Simulation summary

formula	theory	remark	rate per path of hopping in the easiest direction (25 °C) [s⁻¹]	rate per path of hopping in the easiest direction (100 °C) [s⁻¹]	rate per path of hopping in the easiest direction (250 °C) [s⁻¹]	rate per path of hopping in the easiest direction (400 °C) [s⁻¹]
individual Ru ad-atom on Ru(0001) whose topmost layer has one in four atoms replaced by Sn	transition-state theory on PBEsol	not checked against measurements; functionals disagree on its spin; the added element's arrangement is assumed	0.00012	0.22	1200	150000
W adatom on Ta(2 ML)/W(110), pseudomorphic	transition-state theory on RPBE with r2SCAN+rVV10's prefactor	not checked against measurements; the added element's arrangement is assumed	15	2700	950000	2.5e+07